Simulation summary

Compound	Case	Theory	Remark	Activation energy Ea, referenced to the adsorbed state [eV]	Transition-state energy relative to the separated reactants [eV]	Reverse barrier height referenced to the adsorbed products [eV]
hydroxylated (101) surface of α-cristobalite SiO2 with 4.9 single silanol groups nm⁻²	etch step (*O)3Si(OH) + HF(g) + H2O(g) → (*O)2SiF(OH) + *OH + H2O(g) (HF breaking the Si-O back bond, with H2O as the proton's relay), simulation cell with a 1.63 nm² cross-section parallel to the surface	ωB97M-V//r²SCAN+rVV10	r2SCAN+rVV10 missed its lab check on barriers	1.15	-0.05	0.41